DFT results

Calculations on AlGaH₂Nb₂Ti₄ (space group Amm2) with PBEsol yield a density ρ of 5.93 g/cm^3, an E_compound − E_competing phases of 45 meV atom⁻¹ and a total density of states (TDOS) at E_F of 0.63 per eV per atom.

With r2SCAN, we obtain for O₆Ta₂Y (space group Pmc2₁) an enthalpy of formation of -3.26 eV atom⁻¹.